Computed values

The reaction O-Ta(NtBu)(NEt2)2* + H2O → O-Ta(NtBu)(NEt2)(OH)* + HNEt2 (co-reactant's ligand exchange; following O-H* + Ta(NtBu)(NEt2)3 → O-Ta(NtBu)(NEt2)2* + HNEt2; the grafted Ta is bonded to one O of the surface) on non-crystalline Ta2O5 with 4.7 surface OH per nm² (periodic surface cell, 1.27 nm²) was studied in RPBE//r2SCAN+rVV10 (remark: r2SCAN+rVV10 missed its lab check on barriers; one patch of a glass that a learned potential made; the starting surface has a lower form), where its activation energy from the adsorbed state equals 0.28 eV, its apparent activation energy (TS relative to the separated reactants) equals -0.11 eV, its reverse reaction barrier relative to the adsorbed product state equals 0.65 eV and its overall energy barrier including desorption (largest rise from any state to a later one) equals 0.28 eV.
Within r2SCAN+rVV10, the reaction O-H* + Ti(C5Me5)(OMe)3 → O-Ti(C5Me5)(OMe)2* + MeOH (first ligand exchange) on hydroxylated anatase TiO2(001), OH_t density = 4.7 nm⁻² (t = terminal) (periodic surface cell, 1.28 nm²) (remark: this method missed its lab check on barriers; a lower path may exist) is found to have an activation energy from the adsorbed state of 0.36 eV, an apparent activation energy (TS relative to the separated reactants) of -1.02 eV, a reverse reaction barrier relative to the adsorbed product state of 0.15 eV and an overall energy barrier including desorption (largest rise from any state to a later one) of 0.85 eV.
Within rev-vdW-DF2//r2SCAN+rVV10, the reaction AlMe2* → AlMe* + Me* (further dissociation; following AlMe3 → AlMe2* + Me*; the grafted Al is bonded to two O and one Zn of the surface) on bare wurtzite ZnO(10-10) (1.34 nm² cell) (remark: not checked against measurements) is found to have an energy barrier of 0.36 eV and a backward reaction barrier of 0.45 eV.
Within RPBE//r2SCAN+rVV10, the ligand transfer O* + NbF5 → O-NbF4* + F*, which hands F to a top Sn atom (originally bonded to 5 O) on pristine rutile SnO2(110) (1.29 nm^2 surface supercell) (remark: not checked against measurements; sensitive to the slab's thickness; the ligand ends on another atom; the saddle may be that of another motion) is found to have an activation energy from the adsorbed state of -0.08 eV, an energy of the transition state relative to the isolated reactants of -0.58 eV, a backward reaction barrier of 0.15 eV and a maximum energy climb along the reaction path, from any state to a later one of 0.09 eV.
Within r2SCAN+rVV10, the reaction O-SiH(NMe2)2* + tBuOH → O-SiH(NMe2)(OtBu)* + HNMe2 (co-reactant's ligand exchange; following O-H* + SiH(NMe2)3 → O-SiH(NMe2)2* + HNMe2; the grafted Si is bonded to one O of the surface) on SiO2(101) (α-cristobalite, 4.9 single silanols/nm²) (slab area 1.63 nm² per cell) (remark: this method missed its lab check on barriers; a higher saddle may lie on the way) is found to have an activation energy from the adsorbed state of 1.20 eV, a ΔE‡ relative to separated reactants of 0.31 eV, a reverse barrier height measured from the adsorbed product state of 1.16 eV and an overall energy barrier including desorption (largest rise from any state to a subsequent one) of 1.20 eV.
Within rev-vdW-DF2//r2SCAN+rVV10, the ligand transfer F* + HCOOH → HCOO* + HF, which hands HCOO to a top Zr atom (originally bonded to 6 F) on β-ZrF4(100) surface (1.54 nm^2 surface supercell) (remark: r2SCAN+rVV10 missed its lab check on barriers; the saddle may be that of another motion) is found to have an activation energy from the adsorbed state of 1.27 eV, an energy of the transition state relative to the isolated reactants of -0.05 eV and an activation energy of the reverse reaction, measured from the adsorbed products of 0.07 eV.
The reaction Ge-Ge + H2S → Ge-SH + H-Ge of one molecule with one Ge-Ge bond in amorphous GeSe (mean over 3 typical bonds) was studied in PBE0-D3(BJ) on r2SCAN+rVV10 geometries (remark: barely checked against measurements; a learned potential made the glass; probably about 0.2 eV too low, to judge by coupled cluster on molecules; many such bonds gave no path; at some sites the attacked bond doesn't fully break; at some sites it includes the molecule's move from another atom, where it may react more easily), where its activation energy relative to the molecule's lowest-energy state next to the bond equals 0.79 eV.
Within rev-vdW-DF2//r2SCAN+rVV10, the reaction H2O(g) + H* → OH* + H2(g) (exchange with a surface group; the molecule's H atom bonds to the surface group's H atom, and the rest of the molecule stays on the surface) at a surface In atom on otherwise adsorbate-free InN(11-20) surface (periodic surface cell, 1.40 nm²) (remark: not checked against measurements; a higher saddle may lie on the way; the barrier may be largely the molecule's release from another site; the saddle covers only part of the step) is found to have an activation energy from the adsorbed state of 1.34 eV, an apparent activation energy (TS relative to the separated reactants) of -0.04 eV, a reverse reaction barrier relative to the adsorbed product state of 0.06 eV and an overall energy barrier including desorption (largest rise from any state to a later one) of 1.35 eV.